DFT results

Q: What does r2SCAN on r2SCAN+rVV10 geometries give for a C atom (in C11H10Co2O5; bonded to O and Co; C-O 1.14 Å, C-Co 1.72 Å) of the adsorbed product of the step CCTBA → CO* + C11H10Co2O5* (CCTBA dissociates at its Co-C bond) on bare (111)-oriented platinum surface (adsorbed at an areal density of 0.94/nm²) (remark: the program warned about the relaxation's electronic state; the product may have lower forms)?
A: The Bader charge of C (ground state) is 1.07 e, the Bader charge of C (with the core hole, counting its charge) is 0.41 e and the adsorbate's gain of Bader electrons with the core hole (which overstates the charge transfer) is 0.98.

Task: estimate the r2SCAN on r2SCAN+rVV10 geometries result for a C atom (in CH4GaO; bonded to 3 H and Ga) of the adsorbed product of the step O-GaMe2* + H2O → O-GaMe(OH)* + CH4 (earlier: GaMe3 binds at O-H and loses Me as CH4) on hydroxylated (010) surface of β-Ga2O3 with OH densities of 5.8 nm⁻² (terminal) and 5.8 nm⁻² (bridging) (adsorbed at an areal density of 0.73/nm²) (remark: the product may have lower forms).
Answer: Bader charge of C (ground state) -0.40 e, Bader charge of C (with the core hole, counting its charge) -1.20 e and adsorbate's gain of Bader electrons with the core hole (which overstates the charge transfer) 0.19

Q: What does r2SCAN on r2SCAN+rVV10 geometries give for a C atom (in C4H10AlO; bonded to H, O and 2 C) of the adsorbed product of the step Ge-H* + AlMe2(OiPr) → Ge-AlMe(OiPr)* + CH4 on H–Ge(100)(2×1) with one Ge–H bond per dimer atom (adsorbed at an areal density of 0.78/nm²) (remark: the product may have lower forms)?
A: The Bader charge of C (ground state) is 0.55 e, the Bader charge of C (with the core hole, counting its charge) is -0.55 e and the adsorbate's gain of Bader electrons with the core hole (which overstates the charge transfer) is 0.15.

Task: estimate the r2SCAN on r2SCAN+rVV10 geometries result for a C atom (in C2H5; bonded to 2 H and C, and to Si of the surface; one of 2 alike) of reacted GaEt3 (split into C2H5Ga (on N) and 2 × C2H5 (on Si)) on β-Si3N4 (0001) surface without adsorbates (adsorbed at an areal density of 0.67/nm²) (remark: the surface is metastable, as it has a lower form; other products may be lower).
Answer: Bader charge of C (ground state) -0.76 e, Bader charge of C (with the core hole, counting its charge) -1.43 e, adsorbate's gain of Bader electrons with the core hole (which overstates the charge transfer) 0.27 and range of the initial-state C 1s shifts over the like atoms (highest less lowest) 0.07 eV

Task: estimate the r2SCAN on r2SCAN+rVV10 geometries result for a C atom (in C5O5W; bonded to O and W, and to Cu of the surface; one of 2 alike) of the adsorbed product of the step W(CO)6 → W(CO)5* + CO* on bare (111)-oriented copper surface (adsorbed at an areal density of 1.14/nm²) (remark: the product may have lower forms).
Answer: Bader charge of C (ground state) 0.78 e, Bader charge of C (with the core hole, counting its charge) 0.14 e and adsorbate's gain of Bader electrons with the core hole (which overstates the charge transfer) 0.89

Task: estimate the r2SCAN on r2SCAN+rVV10 geometries result for a C atom (in C6H14NSi; bonded to 3 H and C; one of 4 alike) of reacted SiH3(NiPr2) (split into C6H14NSi (on Pd) and 3 × H (on Pd)) on bare (111)-oriented palladium surface (adsorbed at an areal density of 0.95/nm²) (remark: other products may be lower; the hole is probably overscreened in this small cell).
Answer: Bader charge of C (with the core hole, counting its charge) -1.10 e and adsorbate's gain of Bader electrons with the core hole (which overstates the charge transfer) 0.45

Q: What does r2SCAN on r2SCAN+rVV10 geometries give for a C atom (in CO; bonded to O, and to Ti of the surface) of the adsorbed product of the step W(CO)6 → W(CO)5* + CO* on pristine TiN(100) (adsorbed at an areal density of 0.86/nm²) (remark: the program warned about the relaxation's electronic state; the product may have lower forms)?
A: The Bader charge of C (ground state) is 0.95 e, the Bader charge of C (with the core hole, counting its charge) is 0.28 e and the adsorbate's gain of Bader electrons with the core hole (which overstates the charge transfer) is 1.13.

Q: What does r2SCAN on r2SCAN+rVV10 geometries give for a C atom (in a molecule with no bond to the surface; bonded to H, 2 C and Ir; C-C 1.43 to 1.52 Å, C-Ir 2.12 Å; one of 4 alike) of intact adsorbed (1,5-cyclooctadiene)(ethylcyclopentadienyl)iridium on (101) surface of α-cristobalite SiO2 with a single-silanol density of 4.9 nm⁻² (adsorbed at an areal density of 0.61/nm²)?
A: The Bader charge of C (ground state) is -0.07 e, the Bader charge of C (with the core hole, counting its charge) is -1.12 e, the adsorbate's gain of Bader electrons with the core hole (which overstates the charge transfer) is 0.06 and the range of the initial-state C 1s shifts over the like atoms (highest less lowest) is 0.15 eV.

Q: What does r2SCAN give for a substitutional Cl impurity at the C site adjacent to a substitutional Be impurity at the Si site (Cl_C–Be_Si) in 4H-SiC (P63mc) (4H polytype, -1 charge state, Si site with 4 C neighbors at 1.88–1.89 Å and C site with 4 Si neighbors at 1.88–1.90 Å)?
A: The Bader charge of C (mean over 3 atoms 2.3 Å from the defect's centre) is -2.77 e, the Bader charge of Si (mean over 2 atoms 2.8 Å from the defect's centre) is 2.72 e, the Bader charge of Si (mean over 5 atoms 3.1 Å from the defect's centre) is 2.74 e, the Bader charge of Si (one atom 3.2 Å from the defect's centre) is 1.90 e and the Bader charge of Si (mean over 3 atoms 3.7 Å from the defect's centre) is 2.74 e.

Q: What does r2SCAN give for carbon trapped by the titanium vacancy in AlTiN2 (I41/amd) (1-fold N-coordinated C, single Al-on-Ti antisite, off-lattice N host atoms)?
A: The Bader charge of C is -1.07 e and the Bader volume of C is 9.4 Å³.

Q: What does r2SCAN on r2SCAN+rVV10 geometries give for a C atom (bonded to O and 2 C, and to Ta of the surface; one of 2 alike) of intact adsorbed hexafluoroacetylacetone (enol) on bare Ta(110) (coverage 0.81 per nm²)?
A: The Bader charge of C (ground state) is 0.14 e, the Bader charge of C (with the core hole, counting its charge) is -0.62 e and the adsorbate's gain of Bader electrons with the core hole (which overstates the charge transfer) is 0.73.

Q: What does r2SCAN on r2SCAN+rVV10 geometries give for a C atom (bonded to H, 2 C and Co; C-C 1.50 to 1.51 Å, C-Co 2.02 Å) of intact adsorbed CoCp2 on bare Ir(111) (coverage 0.98 per nm²) (remark: partly dissociated, with a bond stretched by over 18%; may be in another magnetic state)?
A: The Bader charge of C (ground state) is -0.10 e, the Bader charge of C (with the core hole, counting its charge) is -1.03 e and the adsorbate's gain of Bader electrons with the core hole (which overstates the charge transfer) is 0.89.

Task: estimate the r2SCAN result for carbon trapped by the boron vacancy in TaB2 (P6/mmm) (C in 3-fold B coordination) (remark: the real crystal is probably full of vacancies, unlike this ideal one).
Answer: Bader charge of C -2.19 e and Bader volume of C 11.0 Å³

Task: estimate the r2SCAN on r2SCAN+rVV10 geometries result for a C atom (bonded to H, 2 C and Ni, and to Mo of the surface; one of 2 alike) of intact adsorbed NiCp2 on bare Mo(110) (coverage 0.89 per nm²) (remark: partly dissociated, with a bond stretched by over 18%; at best metastable, as a reacted form is lower).
Answer: Bader charge of C (ground state) -0.28 e, Bader charge of C (with the core hole, counting its charge) -1.15 e, adsorbate's gain of Bader electrons with the core hole (which overstates the charge transfer) 0.89 and range of the initial-state C 1s shifts over the like atoms (highest less lowest) 0.19 eV

Task: estimate the r2SCAN result for diffusion of interstitial C in ZrSi2 (Cmcm) (highest saddle for diffusion along [001], C coordinated by 2 Si and 1 Zr, host Si off lattice sites).
Answer: Bader charge of C -2.08 e and Bader volume of C 13.6 Å³

Q: What does r2SCAN on r2SCAN+rVV10 geometries give for a C atom (bonded to H and 2 C, and to 2 W of the surface) of intact adsorbed Ru(EtCp)2 on bare (110)-oriented tungsten surface (adsorbed at an areal density of 0.88/nm²) (remark: partly dissociated, with a bond stretched by over 18%)?
A: The Bader charge of C (ground state) is -0.33 e.

Q: What does r2SCAN on r2SCAN+rVV10 geometries give for a C atom (bonded to 3 H and Al; C-Al 1.98 Å; one of 2 alike) of intact adsorbed Al2Me6 on hydroxylated α-Al2O3(0001), with 15.3 bridging OH per nm² (coverage 0.73 per nm²) (remark: partly dissociated, with a bond stretched by over 18%)?
A: The Bader charge of C (ground state) is -0.69 e, the Bader charge of C (with the core hole, counting its charge) is -1.35 e, the adsorbate's gain of Bader electrons with the core hole (which overstates the charge transfer) is 0.08 and the range of the initial-state C 1s shifts over the like atoms (highest less lowest) is 0.22 eV.

Task: estimate the r2SCAN on r2SCAN+rVV10 geometries result for a C atom (in C3H9Si; bonded to 3 H and Si; C-Si 1.88 Å) of reacted SiHMe3 (split into C3H9Si (on Hf and O) and H (on Hf)) on bare monoclinic HfO2(001) (coverage 0.95 per nm²) (remark: the surface is metastable, as it has a lower form; other products may be lower).
Answer: Bader charge of C (ground state) -0.83 e, Bader charge of C (with the core hole, counting its charge) -1.41 e and adsorbate's gain of Bader electrons with the core hole (which overstates the charge transfer) 0.16

Task: estimate the r2SCAN on r2SCAN+rVV10 geometries result for a C atom (bonded to 3 H and Pt; one of 3 alike) of intact adsorbed Pt(MeCp)Me3 on bare (0001)-oriented ruthenium surface (adsorbed at an areal density of 0.99/nm²) (remark: partly dissociated, with a bond stretched by over 18%; at best metastable, as a reacted form is lower).
Answer: Bader charge of C (ground state) -0.23 e, Bader charge of C (with the core hole, counting its charge) -1.11 e, adsorbate's gain of Bader electrons with the core hole (which overstates the charge transfer) 0.67 and range of the initial-state C 1s shifts over the like atoms (highest less lowest) 0.39 eV

Q: What does r2SCAN on r2SCAN+rVV10 geometries give for a C atom (bonded to 3 H and N; C-N 1.45 Å; one of 4 alike) of intact adsorbed Sn(NMe2)4 on bare (111)-oriented aluminum surface (adsorbed at an areal density of 0.91/nm²) (remark: partly dissociated, with a bond stretched by over 18%; at best metastable, as a reacted form is lower)?
A: The Bader charge of C (ground state) is 0.38 e.

Task: estimate the r2SCAN result for C trapped at a vacancy of Ta in Ta5N6 (P63/mcm) (the lowest of the inequivalent Ta sites, C next to 1 N, host N/Ta displaced off the lattice sites) (remark: the real crystal is probably full of vacancies, unlike this ideal one).
Answer: Bader charge of C -0.73 e and Bader volume of C 8.4 Å³

Task: estimate the r2SCAN on r2SCAN+rVV10 geometries result for a C atom (in C5H5Co; bonded to H, 2 C and Co; one of 5 alike) of the adsorbed product of the step Co(C5H5)(CO)* → Co(C5H5)* + CO* (earlier: CoCp(CO)2 dissociates at its bond to CO) on bare Rh(111) (coverage 1.01 per nm²) (remark: may be in another magnetic state; the product may have lower forms).
Answer: Bader charge of C (ground state) -0.10 e, Bader charge of C (with the core hole, counting its charge) -1.24 e, adsorbate's gain of Bader electrons with the core hole (which overstates the charge transfer) 0.82 and range of the initial-state C 1s shifts over the like atoms (highest less lowest) 0.09 eV

Task: estimate the r2SCAN result for carbon trapped by the boron vacancy in HfB2 (P6/mmm) (C in 3-fold B coordination).
Answer: Bader charge of C -2.06 e and Bader volume of C 11.5 Å³